{"formula": "amorphous InGaZnO₄ quenched at 3 K/ps", "case": "Ga atom (bonded to 4 O; 3.47 Å from the defect) at interstitial H (charge -1; as H on metal; nearest metals Zn at 1.7 Å, Zn at 1.9 Å, In at 2.2 Å, Ga at 2.7 Å and Ga at 3.1 Å)", "xc": "HSE06 on r²SCAN geometries", "remark": "such values missed their lab check; a learned potential made the glass; usually not the lowest form at this charge; includes a lasting rearrangement of the glass; the sign means little, as η is near 1", "quadrupole coupling C_Q of ⁷¹Ga [MHz]": -17.5}